InGaAs2, recoiling Ga atom, CuAu-ordered zinc blende structure, bonded to 4 As, 144-atom cell at 0 K, kicked along [0.32 -1 -0.62], 23° from pointing at a bonded neighbour, on a line that passes 1.0 Å from the As atom 2.3 Å ahead, one trajectory after a recoil of 24.8 eV by r²SCAN molecular dynamics -> distance of the struck atom from its site (at 654.65 fs) 0.24 Å, distance of the struck atom from its site (at 982.46 fs) 0.31 Å, distance of the struck atom from its site (at 1469.96 fs) 0.45 Å